Calculated properties

According to r²SCAN, Li2Mg2NiIrSn2 (P-4m2) has a reflectivity for light of wavelength 450 nm of 32 %, a reflectivity for light of wavelength 550 nm of 39 %, a reflectivity for light of wavelength 633 nm of 45 % and a reflectivity for light of wavelength 650 nm of 45 %.
According to r²SCAN, BiAg2NaO4 (P4/nmm) has a silver 4d density of states at the Fermi energy per eV per silver atom of 0.37, a bismuth 6s density of states at the Fermi energy per eV per bismuth atom of 0.003, a bismuth 6p density of states at the Fermi energy per eV per bismuth atom of 0.088 and an oxygen 2p density of states at the Fermi energy per eV per oxygen atom of 0.22.
At the r²SCAN level, Ga4AgCu3Ca2 (P-4m2) shows a shear elastic modulus of 26.0 GPa, an E of 70.1 GPa, a Poisson ratio of 0.35, a ρ of 6.05 g/cc, a B of 76.5 GPa and a universal elastic anisotropy (AU) of 1.0.
According to r²SCAN+rVV10, C14H14Fe2O8Se (P-1) has a number of electrons in occupied 3d states per Fe atom of 6.9, a centroid of the occupied Fe 3d PDOS (E_VBM = 0) of -1.78 eV, a number of electrons in occupied 1s states per H atom of 0.6, a centroid of the occupied H 1s PDOS (E_VBM = 0) of -5.16 eV, a number of electrons in occupied 2p states per C atom of 2.5 and a centroid of the occupied C 2p PDOS (E_VBM = 0) of -5.37 eV.
According to r²SCAN, IrRh3 (I4/mmm) has an interband imaginary permittivity ε″ at 0.5 eV of 147, an interband imaginary permittivity ε″ at 0.75 eV of 71, an interband imaginary permittivity ε″ at 1 eV of 55, an interband imaginary permittivity ε″ at 1.25 eV of 50, an interband imaginary permittivity ε″ at 1.5 eV of 48 and an interband imaginary permittivity ε″ at 2 eV of 35.
At the r²SCAN level, Pd6RhMg (P4/mmm) shows a rhodium 4d density of states at the Fermi energy per eV per rhodium atom of 1.51 and a palladium 4d density of states at the Fermi energy per eV per palladium atom of 0.88.
At the r²SCAN level, BaCu4As3 (P4/mmm) shows a minimum Cu–As interatomic distance of 2.41 Å and a minimum Ba–As interatomic distance of 3.42 Å.
According to r²SCAN+rVV10, La4CBi2 (I4/mmm) has a perceptual lightness L* of 68, an a* (CIELAB colour) of -5, a b* (CIELAB color) of 1 and a chroma (C*ab) of 5.
According to r²SCAN+U, ReCoSr2O6 (P2_1/c) has a shear elastic modulus of 57.9 GPa, an E of 154 GPa, a Poisson ratio of 0.33, a ρ of 6.93 g/cc, a B of 148 GPa and a universal elastic anisotropy (AU) of 0.26.
According to r²SCAN, InMg2NaF8 (Cmmm) has a ΔHf of -3.3 eV atom⁻¹.
According to r²SCAN+rVV10, InTlPo2 (I4/mcm) has an average Bader volume of Tl of 30.5 Å3, an average Bader volume of In of 24.1 Å3 and an average Bader volume of Po of 41.7 Å3.
At the r²SCAN level, Mg12Ce (I4/mmm) shows a ΔHf of 0.0 eV atom⁻¹.
At the r²SCAN level, Ga2Sr6N (P2_1/c) shows a minimum Sr–N interatomic distance of 2.57 Å and a minimum Sr–Ga interatomic distance of 3.25 Å.
At the HSE06 level, InNbSeS (P3m1) shows a calculated E_gap of 0.0 eV.
At the r²SCAN level, La2Ni4ZnAs3 (P-4m2) shows a volume-normalized absorption cross section of a small nanosphere in water (400–700 nm) of 18 μm²/μm³ and a volume-normalized absorption cross section of a small nanosphere in water (700–1350 nm) of 7.8 μm²/μm³.
According to r²SCAN + spin-orbit coupling, Cs2NaTlSb2 (Ibam) has a valence-band spin splitting of 0.00 meV, a linear spin-splitting coefficient for holes of 0.00 eV Å, a conduction-band spin splitting Δc of 0.00 meV and a conduction band spin splitting parameter αc of 0.00 eV Å.